DFT results

Q: What does PBE+D3 give for indium incorporated on the silicon sublattice (6-fold site) in gamma-trisilicon tetranitride (#227) (site fraction 1/12) (remark: doubtful: it includes the strain energy of another functional's geometry)?
A: The substitution energy E_sub is 6.81 eV.

Task: estimate the r²SCAN result for the (001) surface of FeSi-type ZrSb (thickness t = 5.6 Å) (remark: doubtful: it includes the strain energy of another functional's geometry).
Answer: surface energy 0.45 J/m2